crystal, symmetry, theory, result
CsInP2Se7, C2, r2SCAN+rVV10, ΔE_f -0.50 eV atom⁻¹
YAg3Ga3, P21/m, DFT (r2SCAN), electronic DOS at the Fermi energy 0.32 per eV per atom